First-principles data

Within HSE06 on r2SCAN geometries, an O atom (bonded to 2 In, 1 Ga and 1 Zn; 3.89 Å from the defect) at interstitial H (charge -1; as H on metal; nearest metals Ga at 1.5 Å, Zn at 2.3 Å, Ga at 2.5 Å, Ga at 2.9 Å and Zn at 3.0 Å) in amorphous InGaZnO₄ (a-InGaZnO₄) (remark: such values missed their lab check; a learned potential made the glass; the structure isn't a minimum in HSE06; usually not the lowest form at this charge) is found to have a C_Q(¹⁷O) of 1.86 MHz.